Simulation summary

cubic Ti4Pt2O in Fd-3m by r2SCAN -> minimum titanium–oxygen bond distance d_min 2.17 angstrom, minimum titanium–platinum bond distance d_min 2.59 angstrom